First-principles data

B2GP-PLYP-D3(BJ)//ωB97X-D3(BJ) predicts that the gas-phase dissociative electron attachment e⁻ + C2F3Cl → C2F3⁻ + Cl (parent molecule: chlorotrifluoroethylene) (remark: not checked against measurements) has a thermochemical threshold energy at 0 K of 1.77 eV. transition-state theory with Eckart tunneling on ωB97M-V//ωB97X-D3(BJ) predicts that the protonolysis reaction Ga(CH$_3$)$_3$(g) + CH$_3$OH(g) → Ga(CH$_3$O)(CH$_3$)$_2$(g) + CH$_4$(g) (remark: this method missed its lab check on rates) has a log10 of the reaction probability per collision (100 °C, high-pressure limit) of -9.3, a log10 of the reaction probability per collision (200 °C, high-pressure limit) of -8.5, a log10 of the reaction probability per collision (300 °C, high-pressure limit) of -7.8 and a log10 of the reaction probability per collision (400 °C, high-pressure limit) of -7.3. r²SCAN gives tetragonal (P42/nmc) Hf$_{0.25}$Zr$_{0.75}$O$_2$ with uncompensated O vacancies on 6.25% of the O sites (fully relaxed, single Zr$_{24}$Hf$_8$O$_{60}$ SQS) (remark: the same calculation in r2SCAN+rVV10 missed its lab check) an energy relative to the polar Pca21 phase of 27.7 meV per formula unit. B2GP-PLYP-D3(BJ)//ωB97X-D3(BJ) predicts that gaseous ReF6⁻ (triplet, anion of: rhenium hexafluoride) (remark: the singlet is spin-contaminated, so the true gap is probably about twice this) has an electronic energy of the singlet relative to the triplet of 0.40 eV. DFT-LDA predicts that defect-pyrochlore CaSnO3 (stress-free) (remark: not checked against measurements; the defect-pyrochlore cell's phonons weren't tested) has an energy relative to the perovskite phase of 1432.0 meV per formula unit. r²SCAN gives an O atom (bonded to 1 In, 1 Ga and 1 Zn; 3.38 Å from the defect) at interstitial H (charge -1; as a hydroxyl; nearest metals Ga at 2.3 Å, Zn at 2.4 Å, In at 2.6 Å, Zn at 2.9 Å and In at 3.0 Å) in amorphous InGaZnO4 of low density (4.75 g/cm³) (remark: such values missed their lab check; a learned potential made the glass; metals trap two of the electrons, and in HSE06 such forms are almost never as stable as charge +1) a quadrupole coupling C_Q of ¹⁷O of 5.78 MHz and a field-gradient asymmetry η of 0.37. DFT-LDA predicts that polar orthorhombic (Pca21) HfO2 with Ba on 6.25% of the cation sites and Mo on 6.25% of the cation sites (stress-free, one quasi-random Hf28Ba2Mo2O64 cell) (remark: not checked against measurements) has a mean optical permittivity of 5.49. r2SCAN+rVV10 predicts that a substrate-free HfO$_2$ film 6 cation layers thick, cut parallel to the (100) plane of the monoclinic P21/c crystal (NH$_3$ uptake: 2 per 27 Å² per face) (remark: not checked against measurements; sensitive to the arrangement of H) has a magnitude of the difference between its faces' vacuum levels of 0.02 eV and a change in ionisation energy from the bare film (from the bulk band edge, mean of both faces) of -3.50 eV. LAK on r2SCAN geometries predicts that P-doped SnO$_2$ (P42/mnm, 6.25% of Sn sites substituted, 1.7×10²¹ cm⁻³) (neutral dopants arranged periodically, fixed undoped r2SCAN cell, without spin-orbit interaction) (remark: not checked against measurements) has a Fermi level above the conduction band edge (undoped host with as many electrons in rigid bands) of 1.537 eV and a density of states at the Fermi level (undoped host with as many electrons in rigid bands) of 2.3e+21 per eV per cm³. GGA-PBEsol predicts that the band of the symmetric Ge-H stretch of GeH3 bonded to Si (one mode per cell) at the reacting site after the step GeH4(g) → GeH3* + H* (at the two atoms of one dimer (bare Si and bare Si)) on clean Si0.75Ge0.25(001)-2×1 (cell covering 2.4 square nanometres) (remark: the product may have lower forms) has a harmonic wavenumber of 2055 cm-1. rev-vdW-DF2 predicts that the reaction Zn(C2H5)(hfac)* → Zn(hfac)* + C2H5* on Ru(0001) (hfac: hexafluoroacetylacetonate) (remark: this method puts whole depositions too far uphill) has a reaction energy (each species adsorbed separately) of -0.36 eV. r2SCAN+rVV10 predicts that the reaction GaCH3(g) → GaCH3* (adsorption of a growth species) on clean GaP(110) slab (calculated in a cell of 1.25 square nanometers) has a change in the cell's outward dipole (with the molecule adsorbed, from the slab before adsorption) of 0.22 e Å. r²SCAN gives an iron monoaluminide(110) slab (Pm$\bar{3}$m, no. 221) (16.1 Å slab model cleaved across an interlayer gap of 2.01 Å, relaxed with (1×1) periodicity, each face ending in Fe and Al atoms) (remark: a lower, probably false magnetic state was set aside) a work function of 4.68 eV. r2SCAN+rVV10 gives a free-standing (111) film of 6 cation layers cut from polar orthorhombic (Pca21) Hf0.5Zr0.5O2 (polar axis c, Hf and Zr in alternate planes, with 1 × (OH⁻ added on the positive face and H⁺ added on the negative face) per 45 Å² cell) (remark: not checked against measurements) a mean bond length in cation layer 1 (counted from the polarization's positive face) of 2.141 Å, a mean bond length in cation layer 2 (counted from the polarization's positive face) of 2.139 Å, a mean bond length in cation layer 3 (counted from the polarization's positive face) of 2.141 Å, a mean bond length in cation layer 4 (counted from the polarization's positive face) of 2.139 Å, a mean bond length in cation layer 5 (counted from the polarization's positive face) of 2.139 Å and a mean bond length in cation layer 6 (counted from the polarization's positive face) of 2.119 Å. optB88-vdW//rev-vdW-DF2 predicts that IrP2 (P21/c) (remark: not checked against measurements) has an energy of formation (from solid Ir and black phosphorus) of -0.72 eV per atom. rev-vdW-DF2//r2SCAN+rVV10 predicts that the reaction Mo(NtBu)2(NMe2)2 → Mo(NtBu)(NMe2)2* + NtBu* (Mo(NtBu)2(NMe2)2 = bis(tert-butylimido)bis(dimethylamido)molybdenum) at a full inhibitor layer of 3-hexyne (bound by hexyne → C6H9* + ½ H2; 3.4 per nm²) on bare W(110) (1.48 nm² cell) (remark: not checked against measurements; from a constrained structure, not a true saddle; its electronic state is in doubt) has a transition-state energy (relative to the separated reactants) of 6.96 eV, an activation barrier (from the adsorbed state) of 7.68 eV and a shift of the transition-state energy by the inhibitor (inhibited less uninhibited surface, each at its best site) of 11.42 eV. PBEsol on rescaled r2SCAN geometries gives a free-standing 1.1 nm thick (100) film of CoSi (P213) (20 atomic layers, both faces Co/Si-terminated and cut 0.87 Å above the next Co/Si layer, with 5.2 H atoms/nm² adsorbed in an ordered layer on the top face, 300 K, current along the less conductive in-plane <100> axis) (remark: not checked against measurements; functionals differ widely on its moments) a ballistic conductance per width of 3.63 G₀/nm, a ballistic conductance per cross-sectional area of 0.257 ×10¹⁵ S/m², a ratio to the bulk's ballistic conductance per area of 3.39, a ratio to the bulk's conductivity (at the same constant relaxation time) of 2.34, a share of the ballistic conductance in the majority spin channel of 40 % and a ratio to the clean film's ballistic conductance (along the same crystal direction) of 0.761. transition-state theory with Eckart tunneling on ωB97M-V//ωB97X-D3(BJ) gives the homogeneous gas reaction in which InCl$_3$ and Al(C$_2$H$_5$)$_3$ swap ligands to yield In(C$_2$H$_5$)Cl$_2$ and Al(C$_2$H$_5$)$_2$Cl (remark: not checked against measurements; in ωB97M-V at 300 °C it's limited by collisions, so only an upper bound; part of the path wasn't followed, so the barrier may be higher; overstated, as the saddle lies below the reactants) a log10 of the rate constant in cm³ molecule⁻¹ s⁻¹ (100 °C, high-pressure limit) of -9.6, a log10 of the rate constant in cm³ molecule⁻¹ s⁻¹ (200 °C, high-pressure limit) of -9.5, a log10 of the rate constant in cm³ molecule⁻¹ s⁻¹ (300 °C, high-pressure limit) of -9.5 and a log10 of the rate constant in cm³ molecule⁻¹ s⁻¹ (400 °C, high-pressure limit) of -9.5. HSE06 on r2SCAN+rVV10 geometries gives Ba-substituted m-phase HfO$_2$ (P21/c) with a Ba cation fraction of 3.12% and a compensating O-vacancy fraction of 1.56% (coherent with the (001) plane of the polar phase at -3% biaxial strain, in its own most stable orientation, one SQS supercell (Hf$_{31}$BaO$_{63}$)) (remark: not checked against measurements) a calculated band gap (counting any defect levels) of 5.66 eV. r2SCAN+rVV10 gives the reaction Si-H + H2S → Si-SH + H2 of one molecule with one Si-H bond in a-SiCN:H with 39 at.% H (modeled as Si$_{36}$N$_{22}$C$_{28}$H$_{54}$) (for the bond with the lowest-lying transition state identified) (remark: barely checked against measurements; the glass is a bond-switching model; probably about 0.2 eV too low, to judge by coupled cluster on molecules) an activation barrier (from the molecule's lowest state beside the bond) of 1.77 eV. r²SCAN predicts that an O atom (bonded to 1 Ga and 2 Zn; to 1 Ga and 3 Zn without the defect; 2.71 Å from the defect) at an O vacancy (charge +2; the missing O was bonded to 1 Ga and 2 Zn; nearest metals Zn at 1.9 Å, Zn at 2.1 Å, Ga at 2.6 Å, Ga at 3.1 Å and Zn at 3.2 Å) in amorphous mixed oxide of indium, gallium and zinc in the atomic proportions 1:1:2 (remark: such values missed their lab check; a learned potential made the glass) has a quadrupole coupling C_Q of ¹⁷O of -2.97 MHz and a field-gradient asymmetry η of 0.59. transition-state theory on HSE06-D3(BJ)//r2SCAN+rVV10 gives the reaction CH4(g) + H* → CH3* + H2(g) (exchange with a surface group; the two bonds swap partners) at a surface Si atom on H-covered 4H-SiC(0001) (0.98 nm² cell) (remark: not checked against measurements) a log10 of the rate of crossing the barrier in s⁻¹ (from the gas at 1 Torr, per free site, 1100 °C) of -8.1, a log10 of the rate of crossing the barrier in s⁻¹ (from the gas at 1 Torr, per free site, 1350 °C) of -6.3 and a log10 of the rate of crossing the barrier in s⁻¹ (from the gas at 1 Torr, per free site, 1600 °C) of -4.9. r2SCAN+rVV10 predicts that Pt(MeCp)Me3 adsorbed on AlN(0001), with NH2 on three in four of the top Al atoms and NH3 on the rest (coverage 1.00 per nm², intact) (remark: the slab has an unscreened polarization field) has a deformation energy of the surface of 0.01 eV, a deformation energy of the adsorbate of 0.02 eV, an interaction energy of the deformed adsorbate and surface of -0.63 eV and a nonlocal dispersion term of the adsorption energy of -0.44 eV. r2SCAN+rVV10 gives Y/Ta co-doped tetragonal ZrO$_2$ (P42/nmc) with 12.5% Y and 12.5% Ta on the cation sites (fully relaxed, single Zr$_{24}$Y$_4$Ta$_4$O$_{64}$ SQS) an effective coordination number of Y of 7.8, a mean bond length of Y of 2.314 Å, an effective coordination number of Zr of 6.8, a mean bond length of Zr of 2.157 Å, an effective coordination number of Ta of 4.8 and a mean bond length of Ta of 1.947 Å.